When a vacancy of Al in theta-Al2O3 in C2/m (in its lowest form at each charge) is calculated with r2SCAN meta-GGA (remark: the supercell may bias an open shell's anisotropy; not checked against measurements), the lowest principal elastic dipole moment at charge -2 and EF = Ev (positive sign: defect expands the lattice) is -18.7 eV, the middle principal elastic dipole moment at charge -2, Fermi level at VBM (sign convention: positive expands the crystal) is 2.1 eV and the highest elastic dipole principal value for the defect with charge -2, Fermi level at the top of the valence band (expansion positive) is 9.5 eV.
When a Ru_{i} center in zinc-blende gallium(III) arsenide (in its lowest form at each charge) is calculated with r2SCAN meta-GGA, the lowest principal elastic dipole moment at charge +1 and EF = Ev (positive sign: defect expands the lattice) is 1.6 eV, the middle principal elastic dipole moment at charge +1, Fermi level at VBM (sign convention: positive expands the crystal) is 1.6 eV and the highest elastic dipole principal value for the defect with charge +1, Fermi level at the top of the valence band (expansion positive) is 7.3 eV.
When a P_{Si} center in hafnon (hafnium orthosilicate) (in its lowest form at each charge) is calculated with DD-r²SCAN (remark: not checked against measurements), the lowest principal elastic dipole moment at charge -1 and EF = Ev (positive sign: defect expands the lattice) is 4.6 eV, the middle principal elastic dipole moment at charge -1, Fermi level at VBM (sign convention: positive expands the crystal) is 5.7 eV and the highest elastic dipole principal value for the defect with charge -1, Fermi level at the top of the valence band (expansion positive) is 14.1 eV.
When a C_{i} center in 3C-silicon carbide in F-43m, cubic (in its lowest form at each charge) is calculated with r2SCAN meta-GGA (remark: not checked against measurements), the lowest principal elastic dipole moment at charge +2 and EF = Ev (positive sign: defect expands the lattice) is 13.9 eV, the middle principal elastic dipole moment at charge +2, Fermi level at VBM (sign convention: positive expands the crystal) is 13.9 eV and the highest elastic dipole principal value for the defect with charge +2, Fermi level at the top of the valence band (expansion positive) is 20.8 eV.
When a B_{i} center in alpha-quartz silicon dioxide in P3221, trigonal (in its lowest form at each charge) is calculated with DD-r²SCAN (remark: not checked against measurements), the lowest principal elastic dipole moment at charge -1 and EF = Ev (positive sign: defect expands the lattice) is -1.6 eV, the middle principal elastic dipole moment at charge -1, Fermi level at VBM (sign convention: positive expands the crystal) is 6.0 eV and the highest elastic dipole principal value for the defect with charge -1, Fermi level at the top of the valence band (expansion positive) is 15.0 eV.
We ran HSE06 hybrid DFT on interstitial O in wurtzite AlN in P63mc (in the lowest form on its migration path) (remark: not checked against measurements) and found that its minimum principal component of the elastic dipole tensor for q = 0 (positive = expansive) is 7.2 eV, its intermediate principal elastic dipole component, charge 0 (sign convention: positive = expansive) is 11.7 eV and its maximum eigenvalue of the elastic dipole tensor Pij for q = 0 (positive = expansive) is 17.1 eV.
When Y on Ga's site in β-Ga2O3 in C2/m (in its lowest form at each charge) is calculated with DD-r²SCAN (remark: not checked against measurements), the minimum principal component of the elastic dipole tensor for q = 0 (positive = expansive) is 14.0 eV, the intermediate principal elastic dipole component, charge 0 (sign convention: positive = expansive) is 15.1 eV and the maximum eigenvalue of the elastic dipole tensor Pij for q = 0 (positive = expansive) is 18.8 eV.
When interstitial N in β-Si3N4 in P63/m (in its lowest form at each charge) is calculated with HSE06 hybrid DFT (remark: not checked against measurements), the lowest principal elastic dipole moment at charge +1 and EF = Ev (positive sign: defect expands the lattice) is 9.6 eV, the middle principal elastic dipole moment at charge +1, Fermi level at VBM (sign convention: positive expands the crystal) is 18.1 eV and the highest elastic dipole principal value for the defect with charge +1, Fermi level at the top of the valence band (expansion positive) is 28.4 eV.
We ran HSEsol on As on Si's site next to As on Si's site in diamond cubic Si in Fd-3m (in its lowest form at each charge) (remark: the pair may not be bound) and found that its lowest principal elastic dipole moment at charge +1 and EF = Ev (positive sign: defect expands the lattice) is 0.5 eV, its middle principal elastic dipole moment at charge +1, Fermi level at VBM (sign convention: positive expands the crystal) is 0.5 eV and its highest elastic dipole principal value for the defect with charge +1, Fermi level at the top of the valence band (expansion positive) is 9.2 eV.
When a nearest-neighbor H_{i}–Si_{Ga} pair in α-gallium(III) nitride (in its lowest form at each charge) is calculated with HSE06 hybrid DFT (remark: not checked against measurements), the minimum principal component of the elastic dipole tensor for q = 0 (positive = expansive) is -6.2 eV, the intermediate principal elastic dipole component, charge 0 (sign convention: positive = expansive) is -3.1 eV and the maximum eigenvalue of the elastic dipole tensor Pij for q = 0 (positive = expansive) is -1.0 eV.
We ran r2SCAN meta-GGA on a W_{Hf} center in HfZrO4 (HZO) in Pc, monoclinic (an ordered alloy, in its lowest form at each charge) (remark: the supercell may bias an open shell's anisotropy; not checked against measurements) and found that its minimum principal component of the elastic dipole tensor for q = 0 (positive = expansive) is -3.9 eV, its intermediate principal elastic dipole component, charge 0 (sign convention: positive = expansive) is -2.8 eV and its maximum eigenvalue of the elastic dipole tensor Pij for q = 0 (positive = expansive) is -2.5 eV.
When In on Mo's site in alpha-MoSi2 in I4/mmm is calculated with DFT (PBEsol) (remark: not checked against measurements), the lowest eigenvalue of the elastic dipole tensor (positive for lattice expansion) is 9.5 eV, the median of the three elastic dipole tensor eigenvalues (positive when the crystal tends to expand) is 17.4 eV and the largest principal value of the elastic dipole tensor (positive for lattice expansion) is 17.4 eV.